crystal	system	method	remark	result
substitutional Ag on the W site in amorphous W50Si20N30	site-averaged	PBEsol on r2SCAN geometries	not checked against measurements; a learned potential made the glass; only 1 site gave a value; sites were chosen for an easy hop of the host's atom	binding energy of the solute–V_W pair at neighbouring sites (positive = bound) 0.58 eV; E_a(vacancy hop) − E_a(W self-hop), from barrier difference minus vacancy binding -2.24 eV
substitutional P on the W site in amorphous W4N	site-averaged	PBEsol on r2SCAN geometries	not checked against measurements; a learned potential made the glass; sites were chosen for an easy hop of the host's atom	binding energy of the solute–V_W pair at neighbouring sites (positive = bound) 0.22 eV; E_m (hop into adjacent W vacancy) 0.45 eV; E_a(vacancy hop) − E_a(W self-hop), from barrier difference minus vacancy binding -0.50 eV
substitutional B on the W site in amorphous Ta40W35Si25	site-averaged	RPBE on r2SCAN geometries	not checked against measurements; a learned potential made the glass; only 1 site gave a value; sites were chosen for an easy hop of the host's atom	binding energy of the solute–V_W pair at neighbouring sites (positive = bound) 0.57 eV; E_a(vacancy hop) − E_a(W self-hop), from barrier difference minus vacancy binding -1.78 eV
In on W's site in amorphous W4N	mean over sites	DFT-r2SCAN	not checked against measurements; a learned potential made the glass; only 2 sites gave a value; sites were chosen for an easy hop of the host's atom	binding energy of the solute–V_W pair at neighbouring sites (positive = bound) 0.85 eV
substitutional B on the W site in amorphous W64B20N16	site-averaged	DFT-r2SCAN	not checked against measurements; a learned potential made the glass; only 1 site gave a value; sites were chosen for an easy hop of the host's atom	binding energy of the solute–V_W pair at neighbouring sites (positive = bound) 0.21 eV; E_a(vacancy hop) − E_a(W self-hop), from barrier difference minus vacancy binding 0.02 eV
substitutional Ge on the W site in amorphous WN	site-averaged	PBEsol on r2SCAN geometries	not checked against measurements; a learned potential made the glass; some hops don't start from their lowest state; only 1 site gave a value; sites were chosen for an easy hop of the host's atom	binding energy of the solute–V_W pair at neighbouring sites (positive = bound) -0.39 eV
substitutional Sn on the W site in amorphous W50Si20N30	site-averaged	DFT-r2SCAN	not checked against measurements; a learned potential made the glass; only 1 site gave a value; sites were chosen for an easy hop of the host's atom	binding energy of the solute–V_W pair at neighbouring sites (positive = bound) 0.67 eV; E_m (hop into adjacent W vacancy) 0.91 eV; E_a(vacancy hop) − E_a(W self-hop), from barrier difference minus vacancy binding -1.92 eV